Calculated properties

Crystal; Symmetry; Case; Functional; Remark; Result
NiCu; C2/m; (100) surface, 16.2 Å film; PBEsol; -; "N(E) within ~0.2 eV of E_F 1.107 states/eV per atom; spin polarisation near the Fermi level -47.46 %; largest local spin magnetic moment μ_spin 0.370 μ_B"
AuZn; No. 194; -; RPBE; -; "N(E) within ~0.2 eV of E_F 0.259 states/eV per atom; ⟨v_F⟩ 10.58 10⁵ m/s"
TiTaSi₄; No. 38; -; AM05; -; N(E) within ~0.2 eV of E_F 0.454 states/eV per atom
Ge-IV; -; -; PBEsol+D3(BJ); -; N(E) within ~0.2 eV of E_F 0.182 states/eV per atom
LiSn₂As₂; No. 166; -; PW91; -; N(E) within ~0.2 eV of E_F 0.306 states/eV per atom
Nb2C; Pnma; (100) surface, 21.7 Å film; PBE; -; N(E) within ~0.2 eV of E_F 0.485 states/eV per atom
CoNiGeSi (001) surface; No. 11; film thickness 11.7 Å; PBE; -; N(E) within ~0.2 eV of E_F 0.614 states/eV per atom
Zr₄PtZn (100) surface; No. 12; film thickness 10.7 Å; PBE; -; N(E) within ~0.2 eV of E_F 1.126 states/eV per atom
HfZr; R-3m; -; vdW-DF-cx; -; "N(E) within ~0.2 eV of E_F 1.530 states/eV per atom; ⟨v_F⟩ 4.443 10⁵ m/s"
rock-salt TiC (110) surface; No. 225; film thickness 4.6 Å; LDA; -; N(E) within ~0.2 eV of E_F 0.541 states/eV per atom
PbSnTe₂; -; (110) surface slab, t_film ≈ 10 Å, surface ∥ parent {100}_cubic, outermost Sn → Pt; LDA; doubtful; N(E) within ~0.2 eV of E_F 0.685 states/eV per atom
Ta₃GeSi₅; No. 5; -; PBEsol; -; N(E) within ~0.2 eV of E_F 0.344 states/eV per atom
Tl₃Pb (0001) surface; No. 194; film thickness 8.4 Å; rev-vdW-DF2; doubtful; N(E) within ~0.2 eV of E_F 0.415 states/eV per atom
ScAgGe; P-62m; -; r²SCAN; -; N(E) within ~0.2 eV of E_F 0.157 states/eV per atom
bunsenite (NiO); -; (001)-oriented surface, film thickness 8.4 Å; RPBE; not the ground state; "N(E) within ~0.2 eV of E_F 0.425 states/eV per atom; spin polarisation near the Fermi level -2.42 %; largest local spin magnetic moment μ_spin 1.549 μ_B"
Hf2PtCu; P4/mmm; (110) surface, 9.4 Å film; PBEsol; -; N(E) within ~0.2 eV of E_F 0.944 states/eV per atom